Calculated properties

compound & symmetry & system & functional & remark & result \\
\hline
InGaZnO$_{4}$ & P2/m, No. 10 & Li-for-Zn substitution, row-ordered Ga/Zn, q = 0, S = 1/2, approximately C1 symmetry & HSE06 & - & net spin magnetization summed over all Ga sites -0.01 electrons; net spin magnetization summed over all In sites 0.00 electrons; net spin magnetization summed over all Li sites -0.01 electrons; net spin magnetization summed over all O sites 1.02 electrons; net spin magnetization summed over all Zn sites 0.00 electrons \\
silanol-terminated SiO$_{2}$ (α-cristobalite, (101) face) with 4.9 single ≡Si–OH sites per nm² & - & C atom (in C9H17HfN2; bonded to 3 H and N; one of 4 alike) of the adsorbed product of the step O-H* + HfCp(NMe2)3 → O-Hf(C5H5)(NMe2)2* + HNMe2, 0.61 nm⁻² coverage & r2SCAN on r2SCAN+rVV10 geometries & the product may have lower forms & ground-state partial charge on C from Bader analysis 0.46 e; C Bader charge (core-hole state, incl. hole charge) -0.71 e; increase in the adsorbate's Bader electron population with the core hole (an overestimate of the charge transfer) 0.08; initial-state C 1s CLS range over like atoms (max − min) 0.14 eV \\